Calculations on InAs(100) deposited on LaP(100) with r2SCAN+rVV10 yield a work of separation of 1.39 J/m², a shortest distance across of 2.28 Å and an interface dipole of 2.18 eV.